Computed values

[PBE] LiAu (R-3m): near-Fermi-level density of states (DOS, window half-width ≈ 0.4 eV) = 0.225 states/eV per atom
[r²SCAN] B2 nickel monoaluminide (#221), neutral Nᵢ, 32-atom simulation cell: near-Fermi-level density of states (DOS, window half-width ≈ 0.4 eV) = 0.382 states/eV per atom
[GFN1-xTB (tight binding)] Li1 O4 Ti2 (#141): near-Fermi-level density of states (DOS, window half-width ≈ 0.4 eV) = 0.501 states/eV per atom
[PBE] D019 NbCo₃, Ti_Nb, site fraction 1/6 (remark: doubtful: the average over energy may be far from the value at the Fermi level itself, and can even change the other way): near-Fermi-level density of states (DOS, window half-width ≈ 0.4 eV) = 1.077 states/eV per atom
[PBEsol] Co4 Mn1 Ni3 (#115): near-Fermi-level density of states (DOS, window half-width ≈ 0.4 eV) = 1.230 states/eV per atom, degree of spin polarisation around EF = -38.63 %, largest atomic spin magnetic moment = 2.858 μB
[PBEsol] Mn1 N2 Na4 S1 (#123), neutral S_N, 32-atom simulation cell: near-Fermi-level density of states (DOS, window half-width ≈ 0.4 eV) = 0.283 states/eV per atom
[rev-vdW-DF2] Pt3Se4Te2 (P3m1): near-Fermi-level density of states (DOS, window half-width ≈ 0.4 eV) = 0.328 states/eV per atom
[r²SCAN] ordered Hf₀.₅Ti₀.₅Si₁.₅Ge₀.₅ (#8), neutral V_Ge (next to 4 Hf, 2 Si and 2 Ti), 24-atom simulation cell: near-Fermi-level density of states (DOS, window half-width ≈ 0.4 eV) = 0.284 states/eV per atom